Relaxed structures from a DFT study of Sn on Si's site near the interface of pseudomorphic Si0.75Ge0.25 on Si(001)

They can include metastable forms and reference structures, such as a clean host or a free molecule. Learned potentials proposed many of the starting structures, and made any amorphous part.

A periodic cell (Ge30Si209Sn), relaxed in r2SCAN:
240
Lattice="12.174 0 0 0 12.174 0 0 0 32.9198" pbc="T T T"
Si 7.914 0.6 0.687
Si 11.563 1.855 0.692
Si 3.038 3.033 0.71
Si 6.679 4.287 0.689
Ge 10.343 5.476 0.712
Si 1.83 6.686 0.708
Si 5.469 7.926 0.705
Ge 9.121 9.135 0.712
Ge 0.628 10.31 0.69
Si 4.269 11.566 0.712
Ge 0.013 0.027 2.084
Si 3.66 1.216 2.077
Ge 7.309 2.444 2.08
Si 10.969 3.636 2.101
Si 2.408 4.852 2.06
Si 6.104 6.109 2.054
Si 9.749 7.309 2.115
Si 1.23 8.482 2.105
Si 4.855 9.74 2.083
Si 8.473 10.979 2.084
Ge 4.249 5.497 3.436
Si 7.91 6.711 3.434
Si 1.865 0.61 3.461
Si 5.469 1.799 3.458
Si 9.163 3.033 3.469
Si 0.604 4.275 3.456
Si 11.58 7.894 3.469
Si 3.04 9.136 3.462
Si 6.669 10.355 3.454
Ge 10.307 11.569 3.491
Si 6.088 0.004 4.833
Ge 8.531 4.879 4.847
Si 0.005 6.079 4.849
Si 3.611 7.32 4.837
Si 7.291 8.52 4.782
Si 10.971 9.708 4.819
Si 2.465 10.974 4.819
Si 9.723 1.248 4.882
Ge 1.214 2.434 4.86
Ge 4.87 3.627 4.872
Si 7.89 0.648 6.21
Si 10.382 5.466 6.241
Si 1.821 6.683 6.219
Ge 5.479 7.887 6.199
Ge 9.129 9.086 6.189
Ge 0.618 10.362 6.21
Si 4.261 11.615 6.194
Si 11.54 1.822 6.255
Si 3.031 3.049 6.277
Si 6.707 4.255 6.256
Si 12.169 0.019 7.625
Si 3.656 1.224 7.612
Si 7.304 2.441 7.613
Si 10.966 3.648 7.619
Si 2.428 4.877 7.615
Si 6.08 6.056 7.617
Si 9.713 7.255 7.599
Si 1.208 8.499 7.576
Ge 4.88 9.787 7.593
Ge 8.543 10.986 7.596
Si 1.828 0.615 8.968
Si 5.476 1.856 8.975
Si 9.139 3.025 8.974
Si 0.612 4.265 8.99
Si 4.261 5.447 8.977
Si 7.905 6.653 8.964
Ge 11.54 7.924 8.979
Ge 3.007 9.142 8.995
Si 6.716 10.373 8.979
Si 10.375 11.576 9.015
Si 1.24 2.431 10.329
Si 8.505 4.836 10.324
Ge 7.327 8.528 10.345
Ge 6.115 0.029 10.371
Si 9.729 1.212 10.36
Si 4.864 3.65 10.372
Si 0.007 6.088 10.352
Ge 3.663 7.266 10.401
Si 10.955 9.764 10.402
Si 2.38 10.985 10.368
Ge 11.584 1.797 11.738
Si 3.027 3.027 11.72
Si 6.715 4.242 11.714
Ge 10.321 5.51 11.727
Si 7.948 0.628 11.782
Si 1.781 6.69 11.752
Si 5.519 7.902 11.756
Si 9.142 9.163 11.771
Si 0.61 10.345 11.764
Ge 4.222 11.579 11.761
Si 2.31 4.821 13.041
Si 3.603 1.241 13.146
Si 7.307 2.449 13.125
Si 6.23 6.105 13.052
Si 9.73 7.348 13.137
Si 1.251 8.532 13.123
Si 8.532 10.971 13.149
Ge 10.92 3.649 13.172
Ge 4.888 9.712 13.182
Si 0.006 12.138 13.158
Si 1.814 0.596 14.517
Ge 5.479 1.785 14.527
Si 9.071 3.061 14.538
Si 0.599 4.255 14.516
Sn 4.259 5.482 14.523
Si 7.951 6.708 14.522
Ge 11.573 7.961 14.509
Si 6.742 10.342 14.549
Si 10.352 11.558 14.517
Si 3.015 9.154 14.554
Ge 9.717 1.219 15.912
Ge 1.225 2.434 15.917
Si 8.513 4.881 15.907
Ge 0.018 6.084 15.925
Si 7.317 8.513 15.903
Si 10.946 9.777 15.925
Si 2.421 10.977 15.903
Si 6.094 12.123 15.926
Si 4.915 3.55 16.022
Si 3.614 7.431 16.01
Si 7.882 0.592 17.309
Si 11.556 1.833 17.315
Si 3.062 3.027 17.335
Si 6.724 4.258 17.314
Si 10.326 5.468 17.293
Si 1.833 6.722 17.342
Si 5.497 7.947 17.301
Si 9.13 9.13 17.28
Si 0.604 10.365 17.281
Si 4.251 11.556 17.279
Si 6.084 6.096 18.648
Si 9.737 7.307 18.647
Si 12.171 0.003 18.66
Si 3.651 1.195 18.672
Si 7.319 2.431 18.672
Si 10.95 3.657 18.664
Si 2.447 4.873 18.667
Si 1.199 8.546 18.671
Si 4.876 9.756 18.668
Si 8.515 10.947 18.658
Si 1.822 0.6 20.027
Si 5.481 1.827 20.021
Si 9.138 3.037 20.033
Si 0.609 4.266 20.015
Si 4.268 5.484 20.023
Si 7.91 6.703 20.01
Si 11.552 7.921 20.022
Si 3.042 9.138 20.018
Si 6.695 10.358 20.03
Si 10.344 11.563 20.015
Si 6.092 0.009 21.388
Si 9.744 1.212 21.386
Si 1.217 2.437 21.375
Si 4.872 3.655 21.379
Si 8.519 4.874 21.374
Si -0.001 6.092 21.375
Si 3.65 7.311 21.378
Si 7.3 8.524 21.379
Si 10.946 9.742 21.384
Si 2.433 10.954 21.388
Si 7.917 0.612 22.746
Si 11.57 1.825 22.74
Si 3.042 3.048 22.735
Si 6.697 4.263 22.738
Si 10.346 5.481 22.734
Si 1.824 6.699 22.736
Si 5.475 7.916 22.738
Si 9.123 9.133 22.743
Si 0.604 10.346 22.741
Si 4.261 11.57 22.74
Si 0.001 0.001 24.101
Si 3.651 1.223 24.097
Si 7.306 2.439 24.1
Si 10.955 3.654 24.095
Si 2.433 4.873 24.095
Si 6.085 6.089 24.096
Si 9.738 7.305 24.097
Si 1.214 8.522 24.1
Si 4.869 9.743 24.098
Si 8.519 10.959 24.105
Si 1.826 0.613 25.458
Si 5.478 1.829 25.455
Si 9.131 3.045 25.458
Si 0.607 4.264 25.455
Si 4.259 5.48 25.454
Si 7.913 6.695 25.456
Si 11.562 7.913 25.459
Si 3.042 9.134 25.454
Si 6.693 10.349 25.46
Si 10.348 11.568 25.46
Si 6.083 0.002 26.816
Si 9.739 1.22 26.82
Si 1.216 2.44 26.816
Si 4.868 3.654 26.813
Si 8.519 4.869 26.817
Si 12.171 6.088 26.818
Si 3.651 7.307 26.811
Si 7.305 8.521 26.815
Si 10.956 9.741 26.818
Si 2.435 10.96 26.815
Si 7.908 0.61 28.175
Si 11.566 1.831 28.178
Si 3.044 3.047 28.174
Si 6.691 4.259 28.175
Si 10.344 5.476 28.176
Si 1.827 6.7 28.172
Si 5.478 7.911 28.169
Si 9.13 9.133 28.176
Si 0.611 10.351 28.173
Si 4.258 11.568 28.177
Si 0.004 0.003 29.532
Si 3.651 1.223 29.537
Si 7.298 2.433 29.537
Si 10.955 3.655 29.543
Si 2.436 4.875 29.532
Si 6.078 6.085 29.531
Si 9.733 7.302 29.53
Si 1.221 8.526 29.532
Si 4.872 9.736 29.526
Si 8.52 10.96 29.535
Si 1.827 0.611 30.896
Si 5.473 1.828 30.904
Si 9.123 3.04 30.895
Si 0.615 4.266 30.894
Si 4.256 5.481 30.9
Si 7.902 6.697 30.886
Si 11.564 7.91 30.88
Si 3.053 9.127 30.891
Si 6.691 10.35 30.89
Si 10.351 11.574 30.888
Si 8.495 4.867 32.239
Si 0.019 6.099 32.246
Si 7.275 8.516 32.243
Si 10.953 9.736 32.222
Si 2.472 10.962 32.24
Si 9.742 1.219 32.26
Si 1.219 2.439 32.255
Si 4.856 3.655 32.264
Si 3.649 7.305 32.267
Si 6.086 12.171 32.259

A periodic cell (Ge30Si209Sn, charge +1, net moment 1 μB), relaxed in r2SCAN:
240
Lattice="12.174 0 0 0 12.174 0 0 0 32.9198" pbc="T T T"
Si 7.914 0.603 0.685
Si 11.563 1.858 0.69
Si 3.038 3.037 0.709
Si 6.679 4.29 0.689
Ge 10.344 5.479 0.711
Si 1.83 6.688 0.706
Si 5.469 7.929 0.704
Ge 9.121 9.138 0.711
Ge 0.629 10.313 0.688
Si 4.269 11.569 0.711
Ge 0.01 0.031 2.083
Si 3.658 1.221 2.076
Ge 7.307 2.449 2.079
Si 10.967 3.64 2.1
Si 2.406 4.856 2.059
Si 6.102 6.114 2.054
Si 9.747 7.314 2.115
Si 1.228 8.486 2.103
Si 4.853 9.744 2.082
Si 8.47 10.983 2.083
Ge 4.25 5.5 3.436
Si 7.91 6.714 3.433
Si 1.865 0.612 3.459
Si 5.47 1.801 3.456
Si 9.163 3.035 3.467
Si 0.605 4.278 3.455
Si 11.58 7.896 3.467
Si 3.04 9.138 3.46
Si 6.668 10.358 3.453
Ge 10.307 11.571 3.488
Si 6.086 0.008 4.833
Ge 8.529 4.883 4.846
Si 0.003 6.083 4.849
Si 3.609 7.324 4.837
Si 7.288 8.524 4.782
Si 10.969 9.712 4.818
Si 2.463 10.978 4.817
Si 9.721 1.251 4.88
Ge 1.212 2.437 4.858
Ge 4.868 3.631 4.871
Si 7.891 0.649 6.208
Si 10.382 5.467 6.24
Si 1.822 6.684 6.219
Ge 5.479 7.887 6.197
Ge 9.13 9.087 6.187
Ge 0.619 10.363 6.209
Si 4.261 11.616 6.192
Si 11.541 1.823 6.253
Si 3.032 3.049 6.275
Si 6.708 4.255 6.255
Si 12.168 0.022 7.625
Si 3.655 1.226 7.612
Si 7.303 2.443 7.613
Si 10.964 3.65 7.618
Si 2.426 4.879 7.615
Si 6.078 6.058 7.617
Si 9.711 7.257 7.598
Si 1.206 8.503 7.577
Ge 4.878 9.79 7.592
Ge 8.541 10.99 7.596
Si 1.829 0.614 8.967
Si 5.477 1.855 8.973
Si 9.141 3.025 8.973
Si 0.613 4.264 8.989
Si 4.262 5.445 8.976
Si 7.906 6.652 8.963
Ge 11.541 7.923 8.977
Ge 3.009 9.141 8.995
Si 6.717 10.371 8.976
Si 10.377 11.575 9.014
Si 1.239 2.433 10.331
Si 8.504 4.837 10.325
Ge 7.326 8.53 10.345
Ge 6.113 0.03 10.371
Si 9.728 1.213 10.36
Si 4.863 3.65 10.372
Si 0.005 6.088 10.352
Ge 3.662 7.267 10.401
Si 10.954 9.764 10.403
Si 2.378 10.986 10.37
Ge 11.586 1.794 11.739
Si 3.03 3.024 11.72
Si 6.716 4.24 11.714
Ge 10.322 5.507 11.727
Si 7.95 0.624 11.782
Si 1.782 6.688 11.752
Si 5.52 7.899 11.755
Si 9.143 9.16 11.771
Si 0.611 10.342 11.764
Ge 4.224 11.575 11.76
Si 2.308 4.82 13.042
Si 3.602 1.24 13.148
Si 7.306 2.447 13.125
Si 6.23 6.104 13.053
Si 9.729 7.347 13.139
Si 1.25 8.53 13.124
Ge 10.918 3.648 13.173
Ge 4.888 9.711 13.183
Si 8.531 10.969 13.15
Si 0.005 12.137 13.16
Si 1.816 0.591 14.518
Ge 5.481 1.781 14.527
Si 9.072 3.056 14.538
Si 0.601 4.25 14.516
Sn 4.261 5.477 14.524
Si 7.953 6.704 14.524
Ge 11.575 7.957 14.51
Si 6.744 10.338 14.549
Si 10.354 11.554 14.518
Si 3.016 9.15 14.555
Ge 9.717 1.216 15.914
Ge 1.225 2.432 15.92
Si 8.512 4.878 15.909
Ge 0.017 6.081 15.927
Si 7.318 8.511 15.904
Si 10.945 9.774 15.927
Si 2.421 10.974 15.905
Si 6.094 12.121 15.928
Si 4.915 3.547 16.024
Si 3.613 7.429 16.012
Si 7.884 0.588 17.31
Si 11.558 1.828 17.316
Si 3.064 3.022 17.338
Si 6.727 4.253 17.316
Si 10.328 5.464 17.294
Si 1.835 6.716 17.343
Si 5.499 7.942 17.302
Si 9.132 9.126 17.281
Si 0.606 10.36 17.282
Si 4.253 11.552 17.28
Si 6.084 6.092 18.65
Si 9.736 7.303 18.648
Si 12.171 0 18.661
Si 3.652 1.192 18.675
Si 7.319 2.427 18.674
Si 10.949 3.654 18.665
Si 2.446 4.87 18.669
Si 1.198 8.543 18.672
Si 4.875 9.752 18.668
Si 8.516 10.944 18.66
Si 1.824 0.596 20.028
Si 5.483 1.824 20.023
Si 9.139 3.033 20.035
Si 0.611 4.263 20.016
Si 4.27 5.481 20.025
Si 7.912 6.699 20.012
Si 11.553 7.917 20.023
Si 3.043 9.133 20.018
Si 6.697 10.354 20.031
Si 10.345 11.559 20.017
Si 6.092 0.006 21.389
Si 9.745 1.209 21.387
Si 1.217 2.435 21.376
Si 4.872 3.652 21.38
Si 8.519 4.872 21.375
Si 12.173 6.09 21.376
Si 3.65 7.308 21.379
Si 7.3 8.521 21.38
Si 10.946 9.74 21.385
Si 2.433 10.952 21.389
Si 7.918 0.609 22.747
Si 11.571 1.824 22.741
Si 3.044 3.046 22.736
Si 6.699 4.262 22.739
Si 10.348 5.479 22.735
Si 1.825 6.697 22.737
Si 5.477 7.914 22.739
Si 9.125 9.131 22.744
Si 0.605 10.344 22.742
Si 4.263 11.568 22.741
Si 0.001 0 24.101
Si 3.65 1.222 24.097
Si 7.306 2.438 24.1
Si 10.955 3.654 24.096
Si 2.432 4.872 24.095
Si 6.085 6.088 24.097
Si 9.738 7.304 24.097
Si 1.213 8.521 24.1
Si 4.869 9.742 24.098
Si 8.519 10.958 24.105
Si 1.827 0.612 25.458
Si 5.479 1.828 25.455
Si 9.133 3.045 25.458
Si 0.608 4.264 25.455
Si 4.26 5.479 25.454
Si 7.914 6.695 25.456
Si 11.563 7.913 25.459
Si 3.043 9.134 25.455
Si 6.694 10.349 25.46
Si 10.349 11.568 25.46
Si 6.082 0.003 26.816
Si 9.738 1.221 26.82
Si 1.216 2.441 26.816
Si 4.867 3.654 26.813
Si 8.518 4.87 26.817
Si 12.17 6.089 26.818
Si 3.65 7.308 26.811
Si 7.305 8.522 26.815
Si 10.956 9.742 26.817
Si 2.434 10.961 26.815
Si 7.909 0.612 28.175
Si 11.567 1.833 28.177
Si 3.045 3.049 28.174
Si 6.692 4.261 28.175
Si 10.345 5.477 28.176
Si 1.827 6.701 28.172
Si 5.478 7.912 28.169
Si 9.13 9.135 28.175
Si 0.611 10.352 28.173
Si 4.259 11.57 28.177
Si 0.003 0.006 29.532
Si 3.65 1.225 29.536
Si 7.296 2.436 29.536
Si 10.954 3.657 29.542
Si 2.435 4.877 29.531
Si 6.077 6.088 29.531
Si 9.732 7.305 29.53
Si 1.22 8.529 29.532
Si 4.871 9.739 29.526
Si 8.519 10.963 29.535
Si 1.827 0.614 30.895
Si 5.473 1.831 30.903
Si 9.124 3.043 30.894
Si 0.616 4.269 30.893
Si 4.256 5.484 30.899
Si 7.902 6.7 30.885
Si 11.564 7.912 30.88
Si 3.054 9.129 30.89
Si 6.691 10.353 30.89
Si 10.351 11.577 30.887
Si 8.493 4.871 32.239
Si 0.017 6.103 32.245
Si 7.273 8.52 32.242
Si 10.951 9.741 32.221
Si 2.47 10.966 32.239
Si 6.084 0.002 32.258
Si 9.74 1.223 32.259
Si 1.218 2.443 32.255
Si 4.855 3.659 32.263
Si 3.648 7.309 32.265

A periodic cell (Ge30Si209Sn, charge +2), relaxed in r2SCAN:
240
Lattice="12.174 0 0 0 12.174 0 0 0 32.9198" pbc="T T T"
Si 7.914 0.604 0.684
Si 11.563 1.859 0.689
Si 3.039 3.038 0.709
Si 6.679 4.292 0.688
Ge 10.344 5.48 0.709
Si 1.829 6.689 0.705
Si 5.468 7.93 0.703
Ge 9.121 9.139 0.71
Ge 0.629 10.314 0.687
Si 4.269 11.57 0.71
Ge 0.008 0.034 2.082
Si 3.656 1.223 2.075
Ge 7.305 2.452 2.079
Si 10.965 3.643 2.1
Si 2.403 4.859 2.058
Si 6.1 6.117 2.054
Si 9.745 7.316 2.114
Si 1.225 8.488 2.102
Si 4.85 9.746 2.081
Si 8.467 10.985 2.082
Ge 4.25 5.501 3.436
Si 7.911 6.715 3.433
Si 1.865 0.612 3.457
Si 5.47 1.802 3.455
Si 9.163 3.035 3.466
Si 0.605 4.279 3.454
Si 11.581 7.896 3.466
Si 3.039 9.139 3.459
Si 6.667 10.359 3.451
Ge 10.307 11.571 3.485
Si 6.084 0.01 4.832
Ge 8.527 4.885 4.846
Si 0.001 6.085 4.849
Si 3.605 7.327 4.836
Si 7.286 8.528 4.782
Si 10.966 9.715 4.817
Si 2.46 10.98 4.817
Si 9.718 1.253 4.879
Ge 1.209 2.439 4.857
Ge 4.865 3.634 4.871
Si 7.891 0.649 6.207
Si 10.383 5.467 6.238
Si 1.822 6.685 6.219
Ge 5.479 7.887 6.196
Ge 9.131 9.088 6.186
Ge 0.619 10.364 6.208
Si 4.26 11.616 6.191
Si 11.541 1.823 6.251
Si 3.032 3.049 6.274
Si 6.708 4.256 6.254
Si 12.166 0.025 7.625
Si 3.653 1.228 7.612
Si 7.302 2.446 7.613
Si 10.962 3.651 7.618
Si 2.424 4.881 7.615
Si 6.075 6.061 7.617
Si 9.709 7.259 7.597
Si 1.204 8.505 7.577
Ge 4.875 9.793 7.592
Ge 8.54 10.993 7.596
Si 1.831 0.613 8.967
Si 5.478 1.855 8.972
Si 9.142 3.024 8.973
Si 0.613 4.263 8.988
Si 4.262 5.444 8.975
Si 7.906 6.652 8.962
Ge 11.541 7.922 8.977
Ge 3.01 9.14 8.995
Si 6.718 10.369 8.975
Si 10.379 11.575 9.014
Si 1.238 2.434 10.332
Si 8.503 4.839 10.325
Ge 7.324 8.531 10.346
Ge 6.112 0.031 10.37
Si 9.727 1.215 10.36
Si 4.863 3.651 10.373
Si 0.003 6.089 10.351
Ge 3.66 7.268 10.402
Si 10.952 9.765 10.403
Si 2.377 10.987 10.37
Ge 11.588 1.793 11.739
Si 3.033 3.023 11.721
Si 6.718 4.239 11.713
Ge 10.324 5.506 11.727
Si 7.951 0.622 11.781
Si 1.782 6.686 11.751
Si 5.522 7.898 11.754
Si 9.144 9.158 11.771
Si 0.611 10.341 11.764
Ge 4.226 11.573 11.76
Si 2.308 4.821 13.043
Si 3.602 1.24 13.149
Si 7.305 2.447 13.124
Si 6.23 6.104 13.054
Si 9.728 7.347 13.14
Si 1.249 8.531 13.125
Ge 10.917 3.649 13.173
Ge 4.887 9.711 13.184
Si 8.531 10.97 13.151
Si 0.004 12.138 13.161
Si 1.818 0.588 14.518
Ge 5.484 1.778 14.527
Si 9.074 3.054 14.539
Si 0.604 4.247 14.517
Sn 4.264 5.475 14.524
Si 7.955 6.703 14.525
Ge 11.576 7.954 14.511
Si 6.746 10.336 14.55
Si 10.356 11.551 14.518
Si 3.018 9.148 14.555
Ge 9.716 1.216 15.915
Ge 1.224 2.431 15.921
Si 8.511 4.878 15.91
Ge 0.016 6.08 15.928
Si 7.318 8.51 15.906
Si 10.945 9.773 15.929
Si 2.422 10.974 15.908
Si 6.094 12.121 15.928
Si 4.914 3.546 16.026
Si 3.612 7.428 16.013
Si 7.887 0.585 17.311
Si 11.56 1.826 17.317
Si 3.066 3.018 17.34
Si 6.73 4.25 17.317
Si 10.329 5.461 17.295
Si 1.838 6.713 17.344
Si 5.502 7.938 17.302
Si 9.134 9.124 17.283
Si 0.608 10.358 17.283
Si 4.256 11.55 17.281
Si 9.736 7.303 18.649
Si 12.171 -0.001 18.663
Si 3.652 1.19 18.677
Si 7.32 2.426 18.675
Si 10.949 3.653 18.666
Si 2.446 4.869 18.671
Si 6.084 6.091 18.651
Si 1.198 8.542 18.673
Si 4.875 9.75 18.669
Si 8.517 10.943 18.661
Si 1.826 0.593 20.03
Si 5.485 1.822 20.024
Si 9.142 3.031 20.036
Si 0.613 4.26 20.017
Si 4.273 5.478 20.026
Si 7.914 6.696 20.013
Si 11.555 7.915 20.024
Si 3.046 9.131 20.019
Si 6.7 10.351 20.032
Si 10.348 11.557 20.018
Si 6.092 0.005 21.389
Si 9.745 1.208 21.389
Si 1.218 2.434 21.377
Si 4.872 3.651 21.381
Si 8.519 4.871 21.376
Si 12.173 6.089 21.377
Si 3.65 7.307 21.379
Si 7.3 8.52 21.381
Si 10.947 9.739 21.386
Si 2.433 10.95 21.39
Si 7.92 0.608 22.747
Si 11.573 1.822 22.742
Si 3.046 3.044 22.736
Si 6.701 4.26 22.74
Si 10.35 5.477 22.736
Si 1.827 6.695 22.737
Si 5.479 7.912 22.74
Si 9.127 9.13 22.744
Si 0.607 10.342 22.743
Si 4.265 11.566 22.741
Si 0.001 -0.001 24.101
Si 3.65 1.221 24.097
Si 7.306 2.437 24.1
Si 10.955 3.653 24.096
Si 2.432 4.871 24.096
Si 6.085 6.088 24.097
Si 9.737 7.304 24.098
Si 1.213 8.52 24.101
Si 4.869 9.741 24.098
Si 8.519 10.957 24.105
Si 1.829 0.612 25.458
Si 5.48 1.827 25.455
Si 9.134 3.044 25.459
Si 0.61 4.263 25.456
Si 4.262 5.479 25.455
Si 7.915 6.695 25.456
Si 11.565 7.912 25.459
Si 3.044 9.133 25.455
Si 6.695 10.348 25.461
Si 10.35 11.567 25.46
Si 6.081 0.004 26.816
Si 9.737 1.221 26.82
Si 1.215 2.441 26.816
Si 4.866 3.655 26.812
Si 8.517 4.87 26.817
Si 12.17 6.089 26.818
Si 3.649 7.308 26.811
Si 7.304 8.523 26.815
Si 10.955 9.742 26.817
Si 2.434 10.962 26.814
Si 7.91 0.612 28.174
Si 11.568 1.833 28.177
Si 3.046 3.049 28.173
Si 6.693 4.261 28.175
Si 10.346 5.478 28.176
Si 1.828 6.701 28.172
Si 5.479 7.913 28.168
Si 9.131 9.135 28.175
Si 0.612 10.353 28.173
Si 4.26 11.57 28.177
Si 0.002 0.007 29.531
Si 3.648 1.227 29.536
Si 7.295 2.437 29.536
Si 10.952 3.658 29.541
Si 2.433 4.878 29.53
Si 6.075 6.089 29.53
Si 9.73 7.307 29.529
Si 1.218 8.53 29.531
Si 4.869 9.74 29.525
Si 8.517 10.964 29.534
Si 1.828 0.615 30.895
Si 5.474 1.832 30.902
Si 9.124 3.044 30.894
Si 0.616 4.269 30.892
Si 4.256 5.484 30.898
Si 7.903 6.701 30.885
Si 11.565 7.913 30.879
Si 3.054 9.13 30.889
Si 6.692 10.354 30.889
Si 10.351 11.578 30.886
Si 8.49 4.873 32.238
Si 0.014 6.104 32.244
Si 7.27 8.522 32.241
Si 10.948 9.744 32.221
Si 2.468 10.968 32.239
Si 6.082 0.004 32.257
Si 9.738 1.225 32.258
Si 1.216 2.446 32.255
Si 4.853 3.661 32.263
Si 3.645 7.31 32.264
